Calculated properties

Crystal & Symmetry & Method & m_e* (DOS) [m₀] & Effective DOS N_c (T = 300 K) [cm^-3] & Energy difference between the first and second conduction bands [eV] & Hole effective mass m_h* [m₀] & m_dh* [m₀] & Effective valence band density of states (300 K) [cm^-3] \\
\hline
KLi₃Pa₄O₁₂ & Im-3 & r2SCAN & 4.4 & 2.3e+20 & 0.16 & 3.6 & 11 & 8.7e+20 \\